Simulation summary

1. C14H13NO4S (P21): r²SCAN+rVV10 shifted to the HSE06 gap real part of the refractive index at 589 nm with the electric field 8° off the a axis 1.70, refractive index along the b axis at 589 nm 1.82, principal refractive index at 589 nm (axis nearly normal to the ab plane) 1.90
2. Am4ZrO10 (R-3m): r²SCAN N(EF) with SOC 0.73 per eV per atom
3. V2I3Br3 (Pm): HSE theoretical smallest direct gap 1.93 eV, theoretical Eg (with SOC) 1.78 eV
4. tetragonal Ir2 Pt1 Ti1 (P4/mmm): r²SCAN σ_abs/V for a small spherical nanoparticle in water at λ = 400–700 nm 5.5 μm²/μm³, σ_abs/V for a small spherical nanoparticle in water at λ = 700–1350 nm 2.9 μm²/μm³
5. hexagonal Co2 Nb9 S6 (P-62m): r²SCAN average volume per atom 18.2 Å³/atom
6. orthorhombic Ag2 Ba1 O4 Si1 (I222): r²SCAN principal component of the electric field gradient at the silicon site -0.142 ×10²¹ V/m², asymmetry parameter η of the Si EFG tensor 0.26, principal component of the electric field gradient at the oxygen site -4.76 ×10²¹ V/m², asymmetry parameter η of the O EFG tensor 0.42, unsigned quadrupole coupling constant (QCC) of O 2.95 MHz, highest zero-field quadrupole resonance frequency of the O nuclei 0.856 MHz
7. ScZr6Co2 (Immm): r²SCAN ρλ along the worst axis 25.4 ×10⁻¹⁶ Ω m²
8. ScPdSn2 (P4/mmm): r²SCAN ε″ (interband, 3 eV) 14, ε″ (interband, 5 eV) 8.7